Relaxed structures from a DFT study of Ti on Mo's site in free-standing monolayer MoS2 (2H) under 4% biaxial tension

They can include metastable forms and reference structures, such as a clean host or a free molecule. Learned potentials proposed many of the starting structures, and made any amorphous part.

A slab (Mo35S72Ti, charge +2, net moment 4 μB), relaxed in r2SCAN+rVV10:
108
Lattice="19.7951 0 0 -9.8976 17.1431 0 0 0 19" pbc="T T F"
S 0.002 1.944 7.998
S 3.297 1.902 8.003
S 6.602 1.904 7.987
S 9.897 1.904 7.983
S 13.193 1.904 7.981
S 16.501 1.903 7.996
S -1.654 4.802 7.979
S 1.656 4.801 7.981
S 4.95 4.764 7.988
S 8.248 4.761 7.987
S 11.547 4.762 7.985
S 14.845 4.766 7.983
S -3.3 7.629 7.982
S 0.001 7.634 7.983
S 3.301 7.628 7.984
S 6.598 7.618 7.985
S 9.897 7.618 7.986
S 13.197 7.619 7.983
S -4.94 10.468 7.982
S -1.646 10.476 7.981
S 1.647 10.476 7.981
S 4.941 10.467 7.981
S 8.246 10.471 7.984
S 11.55 10.472 7.984
S -6.565 13.308 7.98
S -3.286 13.325 7.982
S 0 13.329 7.98
S 3.286 13.324 7.979
S 6.568 13.307 7.976
S 9.899 13.336 7.998
S -8.211 16.17 7.998
S -4.911 16.175 7.981
S -1.64 16.186 7.982
S 1.639 16.186 7.979
S 4.913 16.174 7.975
S 8.216 16.171 7.995
Ti 0.001 -0.002 9.502
Mo 6.618 -0.002 9.503
Mo 9.898 -0.002 9.499
Mo 13.179 -0.001 9.496
Mo -1.654 2.923 9.501
Mo 1.655 2.924 9.504
Mo 4.948 2.855 9.505
Mo 8.251 2.855 9.502
Mo 11.545 2.855 9.498
Mo 14.848 2.855 9.497
Mo -3.308 5.73 9.5
Mo 0 5.735 9.502
Mo 3.308 5.73 9.503
Mo 6.599 5.716 9.502
Mo 9.898 5.713 9.5
Mo 13.196 5.716 9.499
Mo -4.948 8.571 9.5
Mo -1.65 8.579 9.501
Mo 1.651 8.579 9.501
Mo 4.949 8.571 9.501
Mo 8.246 8.569 9.5
Mo 11.549 8.569 9.5
Mo -6.588 11.412 9.5
Mo -3.292 11.423 9.5
Mo 0.001 11.428 9.499
Mo 3.293 11.423 9.499
Mo 6.589 11.412 9.499
Mo 9.898 11.43 9.5
Mo -8.192 14.247 9.501
Mo 8.194 14.248 9.499
Mo -4.929 14.274 9.502
Mo -1.641 14.282 9.5
Mo 1.643 14.281 9.497
Mo 4.931 14.274 9.496
Mo -6.536 17.112 9.505
Mo 6.539 17.113 9.497
S 0 1.943 11.007
S 3.296 1.903 11.007
S 6.604 1.903 11.019
S 9.899 1.903 11.016
S 13.193 1.903 11.013
S 16.498 1.901 11.001
S -1.655 4.801 11.023
S 1.655 4.802 11.025
S 4.951 4.765 11.019
S 8.249 4.761 11.016
S 11.548 4.76 11.013
S 14.844 4.764 11.015
S -3.301 7.629 11.018
S 0 7.635 11.019
S 3.301 7.63 11.02
S 6.599 7.619 11.017
S 9.898 7.618 11.015
S 13.197 7.618 11.016
S -4.94 10.468 11.018
S -1.646 10.477 11.019
S 1.648 10.478 11.018
S 4.941 10.469 11.018
S 8.245 10.472 11.015
S 11.55 10.472 11.015
S -6.565 13.307 11.023
S -3.284 13.324 11.019
S 0.002 13.329 11.017
S 3.287 13.325 11.015
S 6.566 13.308 11.019
S 9.897 13.335 11.003
S -8.212 16.169 11.008
S -4.909 16.173 11.025
S -1.637 16.185 11.018
S 1.641 16.186 11.015
S 4.912 16.174 11.018
S 8.214 16.17 11.004

A slab (Mo35S72Ti, charge +2), relaxed in r2SCAN+rVV10:
108
Lattice="19.7951 0 0 -9.8976 17.1431 0 0 0 19" pbc="T T F"
S 3.286 1.898 7.991
S 6.594 1.903 7.987
S 9.897 1.906 7.99
S 13.2 1.903 7.987
S 16.507 1.898 7.991
S -0.001 1.968 8.008
S -1.655 4.803 7.983
S 1.652 4.803 7.983
S 4.944 4.761 7.987
S 8.245 4.762 7.99
S 11.548 4.762 7.99
S 14.849 4.761 7.987
S -3.302 7.629 7.985
S -0.001 7.638 7.983
S 3.3 7.629 7.984
S 6.598 7.62 7.989
S 9.897 7.622 7.99
S 13.195 7.619 7.989
S -4.943 10.471 7.985
S -1.649 10.478 7.986
S 1.646 10.479 7.985
S 4.941 10.471 7.984
S 8.247 10.482 7.987
S 11.547 10.482 7.987
S -6.566 13.311 7.983
S -3.284 13.325 7.984
S -0.001 13.332 7.986
S 3.282 13.325 7.983
S 6.564 13.311 7.983
S 9.897 13.348 7.991
S -8.195 16.16 8.009
S -4.913 16.174 7.983
S -1.642 16.188 7.985
S 1.64 16.188 7.985
S 4.911 16.175 7.983
S 8.193 16.161 8.009
Ti -0.001 0.001 9.498
Mo 9.897 0.002 9.501
Mo -1.652 2.909 9.499
Mo 1.65 2.908 9.499
Mo 4.942 2.855 9.5
Mo 8.245 2.857 9.5
Mo 11.549 2.857 9.501
Mo 14.851 2.855 9.5
Mo -3.305 5.732 9.5
Mo -0.001 5.745 9.499
Mo 3.302 5.732 9.5
Mo 6.596 5.713 9.5
Mo 9.896 5.715 9.501
Mo 13.198 5.713 9.5
Mo -4.951 8.572 9.501
Mo -1.651 8.579 9.5
Mo 1.649 8.579 9.5
Mo 4.948 8.572 9.5
Mo 8.248 8.575 9.5
Mo 11.546 8.575 9.501
Mo -6.587 11.417 9.5
Mo -3.294 11.425 9.501
Mo -0.001 11.43 9.501
Mo 3.293 11.425 9.5
Mo 6.585 11.417 9.5
Mo 9.896 11.436 9.5
Mo -8.206 14.26 9.5
Mo -4.924 14.272 9.5
Mo -1.644 14.284 9.501
Mo 1.642 14.284 9.501
Mo 4.921 14.272 9.5
Mo 8.204 14.26 9.499
Mo -6.555 17.12 9.499
Mo -3.284 17.139 9.5
Mo 3.282 17.139 9.5
Mo 6.552 17.12 9.499
S 3.286 1.899 11.008
S 6.593 1.903 11.013
S 9.897 1.906 11.012
S 13.2 1.903 11.013
S 16.508 1.898 11.008
S -0.001 1.967 10.989
S -1.654 4.803 11.016
S 1.652 4.802 11.016
S 4.943 4.761 11.013
S 8.245 4.762 11.011
S 11.548 4.762 11.011
S 14.85 4.76 11.013
S -3.302 7.629 11.016
S -0.001 7.638 11.017
S 3.3 7.629 11.016
S 6.598 7.62 11.011
S 9.896 7.622 11.011
S 13.195 7.619 11.012
S -4.943 10.471 11.016
S -1.649 10.478 11.015
S 1.647 10.478 11.015
S 4.941 10.471 11.016
S 8.247 10.482 11.013
S 11.546 10.482 11.013
S -6.567 13.311 11.017
S -3.285 13.325 11.017
S -0.001 13.332 11.016
S 3.283 13.325 11.017
S 6.565 13.311 11.016
S 9.897 13.349 11.008
S -8.196 16.161 10.989
S -4.914 16.175 11.017
S -1.642 16.188 11.016
S 1.64 16.188 11.016
S 4.911 16.175 11.017
S 8.194 16.161 10.989

A slab (Mo35S72Ti, charge +1, net moment 1 μB), relaxed in r2SCAN+rVV10:
108
Lattice="19.7951 0 0 -9.8976 17.1431 0 0 0 19" pbc="T T F"
S 3.292 1.898 7.991
S 6.599 1.901 7.986
S 9.899 1.904 7.986
S 13.199 1.901 7.987
S 16.506 1.898 7.992
S 0.001 1.959 8.006
S -1.653 4.8 7.984
S 1.655 4.8 7.984
S 4.948 4.761 7.986
S 8.248 4.76 7.987
S 11.549 4.76 7.987
S 14.85 4.761 7.986
S -3.299 7.629 7.983
S 0.001 7.638 7.981
S 3.301 7.629 7.982
S 6.6 7.618 7.986
S 9.899 7.619 7.987
S 13.198 7.617 7.986
S -4.939 10.468 7.983
S -1.645 10.477 7.983
S 1.647 10.477 7.983
S 4.941 10.469 7.982
S 8.248 10.477 7.986
S 11.55 10.477 7.986
S -6.565 13.309 7.984
S -3.28 13.322 7.981
S 0.001 13.328 7.983
S 3.283 13.322 7.981
S 6.567 13.309 7.985
S 9.899 13.342 7.992
S -8.199 16.161 8.006
S -4.911 16.173 7.984
S -1.638 16.184 7.983
S 1.641 16.185 7.983
S 4.913 16.173 7.985
S 8.201 16.162 8.006
Ti 0.001 -0.001 9.498
Mo -1.65 2.904 9.499
Mo 1.653 2.904 9.498
Mo 4.945 2.853 9.499
Mo 8.248 2.855 9.5
Mo 11.549 2.855 9.5
Mo 14.853 2.853 9.5
Mo -3.303 5.732 9.5
Mo 0.001 5.745 9.499
Mo 3.305 5.732 9.499
Mo 6.599 5.712 9.5
Mo 9.899 5.713 9.5
Mo 13.199 5.712 9.5
Mo -4.947 8.571 9.5
Mo -1.648 8.579 9.5
Mo 1.651 8.579 9.5
Mo 4.949 8.571 9.5
Mo 8.249 8.571 9.5
Mo 11.548 8.571 9.5
Mo -6.583 11.414 9.5
Mo -3.29 11.423 9.5
Mo 0.001 11.427 9.5
Mo 3.292 11.423 9.5
Mo 6.585 11.414 9.5
Mo 9.899 11.433 9.499
Mo -8.206 14.258 9.499
Mo -4.92 14.269 9.5
Mo -1.64 14.28 9.5
Mo 1.643 14.28 9.5
Mo 4.922 14.269 9.5
Mo 8.208 14.259 9.499
Mo -6.554 17.119 9.499
Mo -3.279 17.136 9.5
Mo 0.001 17.14 9.5
Mo 3.282 17.136 9.5
Mo 6.556 17.119 9.499
S 3.291 1.898 11.006
S 6.598 1.901 11.013
S 9.899 1.904 11.014
S 13.199 1.901 11.014
S 16.507 1.898 11.007
S 0.001 1.958 10.99
S -1.653 4.8 11.014
S 1.655 4.799 11.014
S 4.947 4.76 11.013
S 8.248 4.76 11.013
S 11.549 4.76 11.014
S 14.85 4.76 11.014
S -3.299 7.628 11.018
S 0.001 7.638 11.018
S 3.301 7.628 11.017
S 6.6 7.617 11.014
S 9.899 7.619 11.013
S 13.197 7.617 11.014
S -4.939 10.469 11.018
S -1.645 10.476 11.018
S 1.648 10.476 11.018
S 4.941 10.469 11.017
S 8.248 10.477 11.013
S 11.549 10.477 11.013
S -6.566 13.309 11.014
S -3.281 13.322 11.019
S 0.001 13.328 11.018
S 3.283 13.322 11.019
S 6.568 13.309 11.014
S 9.899 13.343 11.006
S -8.199 16.162 10.99
S -4.912 16.173 11.014
S -1.639 16.185 11.018
S 1.641 16.185 11.018
S 4.914 16.173 11.015
S 8.202 16.162 10.991

A slab (Mo35S72Ti), relaxed in r2SCAN+rVV10:
108
Lattice="19.7951 0 0 -9.8976 17.1431 0 0 0 19" pbc="T T F"
S 3.295 1.901 7.991
S 6.602 1.903 7.984
S 9.899 1.904 7.983
S 13.195 1.903 7.986
S 16.502 1.901 7.992
S 0.001 1.954 8.004
S -1.654 4.801 7.986
S 1.656 4.801 7.985
S 4.95 4.764 7.984
S 8.249 4.761 7.983
S 11.548 4.761 7.984
S 14.847 4.764 7.985
S -3.3 7.632 7.98
S 0.001 7.642 7.979
S 3.301 7.632 7.98
S 6.6 7.618 7.983
S 9.898 7.618 7.983
S 13.197 7.618 7.983
S -4.937 10.468 7.98
S -1.644 10.478 7.98
S 1.646 10.478 7.98
S 4.939 10.468 7.981
S 8.246 10.474 7.985
S 11.55 10.474 7.985
S -6.566 13.308 7.986
S -3.278 13.321 7.979
S 0.001 13.328 7.98
S 3.28 13.322 7.98
S 6.567 13.309 7.987
S 9.898 13.339 7.992
S -8.204 16.165 8.004
S -4.911 16.174 7.985
S -1.636 16.184 7.981
S 1.639 16.184 7.981
S 4.912 16.175 7.987
S 8.206 16.165 8.005
Ti 0.001 -0.001 9.497
Mo -1.651 2.904 9.498
Mo 1.653 2.904 9.498
Mo 4.945 2.854 9.498
Mo 8.25 2.857 9.5
Mo 11.547 2.856 9.501
Mo 14.851 2.854 9.5
Mo -3.305 5.735 9.5
Mo 0.001 5.747 9.499
Mo 3.306 5.735 9.499
Mo 6.6 5.715 9.5
Mo 9.898 5.714 9.501
Mo 13.197 5.715 9.501
Mo -4.945 8.573 9.5
Mo -1.648 8.582 9.5
Mo 1.649 8.582 9.5
Mo 4.947 8.573 9.5
Mo 8.248 8.57 9.5
Mo 11.548 8.57 9.5
Mo -6.582 11.412 9.5
Mo -3.288 11.423 9.5
Mo 0.001 11.428 9.501
Mo 3.29 11.423 9.5
Mo 6.584 11.412 9.5
Mo 9.898 11.433 9.5
Mo -8.207 14.26 9.498
Mo -4.919 14.268 9.499
Mo -1.639 14.279 9.5
Mo 1.641 14.279 9.501
Mo 4.921 14.269 9.5
Mo 8.209 14.26 9.499
Mo -6.556 17.121 9.498
Mo -3.277 17.137 9.499
Mo 0.001 17.139 9.501
Mo 3.278 17.137 9.5
Mo 6.557 17.121 9.499
S 3.294 1.901 11.004
S 6.601 1.903 11.014
S 9.898 1.905 11.018
S 13.196 1.903 11.015
S 16.503 1.901 11.005
S 0.001 1.953 10.991
S -1.654 4.8 11.012
S 1.655 4.8 11.011
S 4.949 4.763 11.014
S 8.249 4.761 11.017
S 11.548 4.761 11.017
S 14.847 4.764 11.015
S -3.299 7.631 11.019
S 0.001 7.641 11.02
S 3.301 7.631 11.019
S 6.599 7.618 11.017
S 9.898 7.618 11.017
S 13.197 7.618 11.017
S -4.937 10.468 11.019
S -1.645 10.478 11.021
S 1.646 10.478 11.021
S 4.939 10.468 11.02
S 8.247 10.475 11.015
S 11.55 10.475 11.015
S -6.566 13.309 11.012
S -3.279 13.322 11.021
S 0.001 13.328 11.021
S 3.281 13.322 11.021
S 6.568 13.309 11.013
S 9.899 13.34 11.005
S -8.205 16.166 10.991
S -4.912 16.175 11.012
S -1.637 16.184 11.02
S 1.639 16.184 11.02
S 4.914 16.175 11.013
S 8.207 16.166 10.991

A slab (Mo35S72Ti, net moment 2 μB), relaxed in r2SCAN+rVV10:
108
Lattice="19.7951 0 0 -9.8976 17.1431 0 0 0 19" pbc="T T F"
S -0.004 1.949 7.999
S 3.292 1.899 7.989
S 6.596 1.9 7.987
S 9.898 1.902 7.986
S 13.198 1.9 7.986
S 16.506 1.897 7.992
S -1.653 4.796 7.978
S 1.65 4.79 7.983
S 4.943 4.762 7.986
S 8.246 4.759 7.987
S 11.548 4.759 7.986
S 14.849 4.759 7.986
S -3.3 7.626 7.982
S -0.001 7.634 7.982
S 3.296 7.628 7.982
S 6.595 7.619 7.987
S 9.897 7.619 7.987
S 13.197 7.617 7.985
S -4.942 10.47 7.983
S -1.648 10.476 7.982
S 1.645 10.477 7.982
S 4.938 10.472 7.982
S 8.243 10.478 7.986
S 11.547 10.478 7.987
S -6.578 13.316 7.983
S -3.288 13.325 7.983
S -0.001 13.329 7.982
S 3.284 13.324 7.982
S 6.573 13.316 7.984
S 9.896 13.339 7.989
S -8.212 16.168 7.994
S -4.925 16.178 7.983
S -1.642 16.184 7.983
S 1.642 16.184 7.983
S 4.915 16.173 7.979
S 8.205 16.169 8
Mo -1.653 2.907 9.5
Mo 1.658 2.894 9.499
Mo 4.943 2.855 9.499
Mo 8.247 2.853 9.5
Mo 11.549 2.854 9.5
Mo 14.848 2.854 9.5
Mo -3.3 5.729 9.5
Mo -0.002 5.739 9.499
Mo 3.298 5.73 9.499
Mo 6.596 5.714 9.499
Mo 9.896 5.713 9.5
Mo 13.198 5.711 9.5
Mo -4.948 8.571 9.5
Mo -1.65 8.577 9.5
Mo 1.648 8.579 9.5
Mo 4.942 8.573 9.5
Mo 8.246 8.571 9.5
Mo 11.548 8.572 9.5
Mo -6.586 11.418 9.499
Mo -3.292 11.424 9.5
Mo -0.002 11.428 9.5
Mo 3.29 11.423 9.5
Mo 6.582 11.419 9.5
Mo 9.893 11.432 9.5
Mo -8.222 14.259 9.499
Mo -4.932 14.274 9.499
Mo -1.644 14.279 9.5
Mo 1.643 14.28 9.501
Mo 4.925 14.272 9.501
Mo 8.218 14.257 9.5
Ti -9.886 17.134 9.499
Mo -6.563 17.131 9.499
Mo -3.285 17.134 9.499
Mo -0.001 17.139 9.5
Mo 3.284 17.134 9.501
Mo 6.552 17.118 9.5
S -0.004 1.949 11
S 3.292 1.899 11.009
S 6.596 1.9 11.012
S 9.898 1.902 11.014
S 13.198 1.9 11.015
S 16.506 1.897 11.008
S -1.653 4.796 11.021
S 1.651 4.79 11.016
S 4.943 4.762 11.012
S 8.246 4.76 11.012
S 11.548 4.759 11.014
S 14.85 4.76 11.015
S -3.3 7.627 11.018
S -0.001 7.633 11.018
S 3.296 7.627 11.017
S 6.595 7.619 11.012
S 9.897 7.619 11.013
S 13.197 7.617 11.014
S -4.942 10.47 11.016
S -1.648 10.476 11.018
S 1.645 10.477 11.018
S 4.938 10.471 11.018
S 8.243 10.478 11.013
S 11.548 10.478 11.012
S -6.578 13.316 11.016
S -3.289 13.325 11.016
S -0.001 13.328 11.018
S 3.284 13.324 11.019
S 6.573 13.316 11.017
S 9.896 13.339 11.01
S -8.212 16.168 11.005
S -4.925 16.178 11.016
S -1.643 16.184 11.017
S 1.641 16.184 11.019
S 4.916 16.173 11.022
S 8.206 16.169 11

A slab (Mo35S72Ti), relaxed in HSE06:
108
Lattice="19.6581 0 0 -9.829 17.0244 0 0 0 19" pbc="T T F"
S 3.271 1.888 8.002
S 6.556 1.892 7.993
S 9.829 1.893 7.991
S 13.103 1.892 7.992
S 16.388 1.888 8.001
S 0 1.954 8.019
S 4.916 4.731 7.993
S 8.192 4.729 7.991
S 11.467 4.729 7.99
S 14.742 4.731 7.992
S -1.645 4.774 7.994
S 1.645 4.773 7.995
S -3.278 7.58 7.988
S 0 7.59 7.987
S 3.278 7.58 7.988
S 6.554 7.565 7.991
S 9.829 7.565 7.991
S 13.104 7.565 7.991
S -4.904 10.395 7.988
S -1.634 10.406 7.987
S 1.634 10.406 7.987
S 4.904 10.395 7.988
S 8.189 10.401 7.993
S 11.469 10.401 7.993
S -6.518 13.213 7.995
S -3.256 13.229 7.987
S 0 13.237 7.987
S 3.256 13.229 7.986
S 6.518 13.213 7.994
S 9.829 13.248 8.001
S -8.137 16.047 8.02
S 8.137 16.048 8.019
S -4.872 16.062 7.995
S -1.625 16.073 7.988
S 1.626 16.074 7.987
S 4.872 16.062 7.994
Ti 0 0 9.502
Mo 4.911 2.836 9.501
Mo 8.193 2.838 9.5
Mo 11.466 2.838 9.5
Mo 14.747 2.835 9.5
Mo -1.642 2.892 9.501
Mo 1.642 2.891 9.501
Mo -3.285 5.697 9.5
Mo 0 5.711 9.501
Mo 3.285 5.697 9.501
Mo 6.555 5.675 9.5
Mo 9.829 5.675 9.5
Mo 13.104 5.675 9.5
Mo -4.913 8.513 9.5
Mo -1.638 8.523 9.5
Mo 1.638 8.524 9.5
Mo 4.913 8.513 9.5
Mo 8.191 8.51 9.5
Mo 11.467 8.51 9.5
Mo -6.537 11.331 9.5
Mo -3.266 11.344 9.5
Mo 0 11.349 9.5
Mo 3.266 11.344 9.5
Mo 6.537 11.331 9.5
Mo 9.829 11.353 9.501
Mo -8.146 14.156 9.501
Mo -4.883 14.169 9.501
Mo -1.628 14.181 9.5
Mo 1.629 14.181 9.5
Mo 4.883 14.169 9.5
Mo 8.146 14.157 9.501
Mo -6.504 17.001 9.501
Mo -3.252 17.02 9.501
Mo 0 17.022 9.5
Mo 3.253 17.02 9.5
Mo 6.504 17 9.5
S 3.271 1.889 11.001
S 6.556 1.892 11.008
S 9.83 1.893 11.009
S 13.103 1.892 11.007
S 16.388 1.888 11
S 0 1.954 10.983
S 4.916 4.732 11.008
S 8.192 4.729 11.01
S 11.467 4.729 11.009
S 14.742 4.731 11.007
S -1.645 4.774 11.007
S 1.645 4.774 11.007
S -3.278 7.58 11.012
S 0 7.591 11.014
S 3.278 7.58 11.013
S 6.554 7.566 11.009
S 9.829 7.565 11.01
S 13.104 7.565 11.009
S -4.903 10.395 11.012
S -1.634 10.406 11.013
S 1.634 10.406 11.013
S 4.904 10.395 11.012
S 8.189 10.401 11.008
S 11.469 10.401 11.008
S -6.517 13.212 11.007
S -3.255 13.229 11.014
S 0 13.237 11.013
S 3.256 13.229 11.013
S 6.517 13.213 11.006
S 9.829 13.247 11.001
S -8.137 16.047 10.983
S 8.137 16.047 10.983
S -4.872 16.062 11.007
S -1.625 16.073 11.012
S 1.626 16.074 11.012
S 4.872 16.062 11.006

A slab (Mo35S72Ti, net moment 2 μB), relaxed in HSE06:
108
Lattice="19.6581 0 0 -9.829 17.0244 0 0 0 19" pbc="T T F"
S -0.001 1.927 8.011
S 3.271 1.891 8.008
S 6.557 1.891 7.991
S 9.828 1.892 7.991
S 13.1 1.891 7.991
S 16.386 1.892 8.008
S 4.917 4.734 7.993
S 8.191 4.729 7.992
S 11.466 4.73 7.992
S 14.74 4.734 7.992
S -1.644 4.78 7.983
S 1.643 4.78 7.983
S -3.281 7.582 7.989
S 0 7.59 7.989
S 3.28 7.582 7.989
S 6.554 7.567 7.991
S 9.829 7.564 7.991
S 13.103 7.567 7.991
S -4.909 10.4 7.988
S -1.637 10.407 7.988
S 1.636 10.408 7.988
S 4.908 10.4 7.988
S 8.188 10.399 7.992
S 11.469 10.399 7.992
S -6.539 13.221 7.991
S -3.264 13.23 7.988
S 0 13.237 7.988
S 3.263 13.23 7.988
S 6.539 13.221 7.991
S 9.829 13.231 7.99
S -8.143 16.058 7.998
S -4.873 16.055 7.987
S -1.628 16.073 7.99
S 1.627 16.073 7.989
S 4.872 16.055 7.987
S 8.142 16.058 7.998
Mo 4.916 2.837 9.501
Mo 8.192 2.837 9.501
Mo 11.465 2.837 9.501
Mo 14.741 2.838 9.5
Mo -1.648 2.918 9.499
Mo 1.648 2.918 9.5
Mo -3.283 5.697 9.501
Mo -0.001 5.706 9.5
Mo 3.282 5.698 9.501
Mo 6.553 5.677 9.501
Mo 9.829 5.674 9.501
Mo 13.104 5.677 9.501
Mo -4.916 8.516 9.501
Mo -1.64 8.525 9.501
Mo 1.639 8.525 9.501
Mo 4.915 8.516 9.501
Mo 8.191 8.509 9.501
Mo 11.466 8.509 9.501
Mo -6.542 11.337 9.501
Mo -3.271 11.345 9.501
Mo 3.271 11.345 9.501
Mo 6.54 11.337 9.501
Mo 9.829 11.345 9.501
Mo 0 11.35 9.501
Mo -4.896 14.17 9.5
Mo -1.631 14.18 9.501
Mo 1.63 14.18 9.501
Mo 4.895 14.17 9.5
Mo 8.181 14.153 9.5
Mo 11.477 14.154 9.5
Mo -6.494 16.984 9.5
Mo -3.257 17.02 9.501
Mo 0 17.022 9.501
Mo 3.256 17.02 9.5
Mo 6.492 16.984 9.499
Ti 9.828 16.991 9.496
S -0.001 1.924 10.986
S 3.27 1.891 10.992
S 6.557 1.891 11.01
S 9.829 1.891 11.011
S 13.101 1.891 11.01
S 16.387 1.891 10.991
S 4.916 4.734 11.009
S 8.191 4.729 11.01
S 11.466 4.729 11.01
S 14.741 4.734 11.009
S -1.644 4.779 11.017
S 1.643 4.779 11.017
S -3.281 7.582 11.012
S 0 7.589 11.012
S 3.28 7.582 11.013
S 6.554 7.567 11.011
S 9.829 7.564 11.012
S 13.103 7.567 11.011
S -4.909 10.4 11.014
S -1.637 10.407 11.014
S 1.636 10.407 11.014
S 4.908 10.4 11.014
S 8.188 10.399 11.009
S 11.469 10.399 11.009
S -6.54 13.221 11.01
S -3.264 13.23 11.013
S 0 13.237 11.014
S 3.264 13.231 11.013
S 6.539 13.222 11.01
S 9.828 13.232 11.01
S -8.147 16.06 10.999
S -4.874 16.055 11.013
S -1.628 16.073 11.012
S 1.627 16.073 11.012
S 4.873 16.055 11.013
S 8.146 16.06 10.999

A slab (Mo35S72Ti), relaxed in HSE06:
108
Lattice="19.6581 0 0 -9.829 17.0244 0 0 0 19" pbc="T T F"
S 0.002 1.949 8.013
S 3.271 1.889 8.003
S 6.557 1.89 7.992
S 9.829 1.892 7.99
S 13.101 1.891 7.992
S 16.382 1.891 7.997
S 4.916 4.731 7.992
S 8.192 4.728 7.99
S 11.466 4.729 7.99
S 14.742 4.732 7.992
S -1.647 4.765 7.992
S 1.643 4.774 7.992
S -3.278 7.576 7.987
S -0.001 7.587 7.987
S 3.278 7.579 7.988
S 6.554 7.565 7.99
S 9.829 7.565 7.99
S 13.105 7.564 7.99
S -4.903 10.393 7.988
S -1.634 10.404 7.987
S 1.634 10.405 7.987
S 4.903 10.394 7.988
S 8.189 10.4 7.992
S 11.47 10.4 7.992
S -6.513 13.211 7.991
S -3.254 13.228 7.987
S 0.001 13.236 7.987
S 3.257 13.23 7.987
S 6.513 13.212 7.992
S 9.828 13.247 8.004
S 8.142 16.047 8.014
S -8.146 16.051 8.019
S -4.87 16.059 7.991
S -1.624 16.073 7.988
S 1.628 16.073 7.987
S 4.878 16.067 7.992
Ti 19.644 0.008 9.501
Mo 4.913 2.836 9.5
Mo 8.193 2.837 9.5
Mo 11.465 2.838 9.5
Mo 14.744 2.837 9.5
Mo -1.65 2.881 9.5
Mo 1.64 2.897 9.5
Mo -3.283 5.695 9.5
Mo -0.002 5.707 9.5
Mo 3.284 5.696 9.5
Mo 6.554 5.675 9.5
Mo 9.829 5.674 9.5
Mo 13.103 5.675 9.5
Mo -4.912 8.511 9.5
Mo -1.638 8.521 9.5
Mo 1.637 8.522 9.5
Mo 4.913 8.512 9.5
Mo 8.191 8.51 9.5
Mo 11.468 8.51 9.5
Mo -6.536 11.33 9.5
Mo -3.265 11.342 9.5
Mo 0 11.348 9.5
Mo 3.266 11.344 9.5
Mo 6.537 11.331 9.5
Mo 9.829 11.35 9.5
Mo -8.137 14.151 9.5
Mo -4.881 14.167 9.5
Mo -1.627 14.18 9.5
Mo 1.629 14.181 9.5
Mo 4.884 14.172 9.5
Mo 8.136 14.153 9.5
Mo -6.497 16.997 9.5
Mo -3.252 17.019 9.5
Mo 0.002 17.022 9.5
Mo 3.254 17.019 9.5
Mo 6.507 17.012 9.5
S 3.271 1.889 10.997
S 6.557 1.89 11.008
S 9.83 1.892 11.009
S 13.101 1.891 11.008
S 16.382 1.891 11.004
S 0.001 1.95 10.988
S 4.916 4.732 11.008
S 8.192 4.728 11.009
S 11.466 4.729 11.01
S 14.741 4.732 11.008
S -1.647 4.766 11.008
S 1.643 4.775 11.008
S -3.278 7.576 11.013
S -0.001 7.587 11.013
S 3.278 7.579 11.012
S 6.554 7.565 11.01
S 9.829 7.564 11.009
S 13.105 7.564 11.009
S -4.903 10.392 11.012
S -1.634 10.404 11.013
S 1.634 10.405 11.013
S 4.903 10.394 11.012
S 8.189 10.4 11.008
S 11.47 10.399 11.008
S -6.512 13.21 11.009
S -3.254 13.227 11.013
S 0.001 13.236 11.013
S 3.256 13.23 11.013
S 6.513 13.212 11.008
S 9.828 13.246 10.996
S 8.141 16.047 10.988
S -8.145 16.051 10.982
S -4.869 16.059 11.009
S -1.623 16.073 11.012
S 1.628 16.073 11.013
S 4.877 16.067 11.008
